formula & symmetry & case & theory & remark & substitution energy [eV] \\
\hline
NiCuAl3 & P-3m1 & Li substituting for Cu, 1 in 6 & SCAN & doubtful: it includes the strain energy of another functional's geometry & 1.04 \\
orthorhombic CoCuSi$_2$ & Pmc2$_1$ & $\mathrm{Ni_{Co}}$, substituted fraction x = 1/8 & r²SCAN+rVV10 & doubtful: it includes the strain energy of another functional's geometry & 0.08 \\